Calculated properties

When an extra Au atom in organosilicate glass (SiCOH), CH2 bridge fraction 25% (charge 0, mean over cells) is calculated with r2SCAN+rVV10 on r2SCAN geometries (remark: not checked against measurements; the glass is a bond-switching model), the diffusion barrier for 10 Å of travel starting at the global-minimum site is 0.63 eV.